[r2SCAN ΔSCF] zincblende GaP (No. 216), mercury substitutional on gallium, charge -1, atom: Ga with 4 P at 2.32 to 2.37 Å, 3.9 Å from the defect (remark: such values missed their lab check, which had only other elements; one k-point can split like atoms by about 0.3 eV): core-level Ga 2p binding-energy shift (relative to the perfect crystal) = -0.35 eV, initial-state part of the Ga 2p shift (relative to the perfect crystal) = -0.34 eV, final-state (screening) part of the Ga 2p shift (relative to the perfect crystal) = -0.01 eV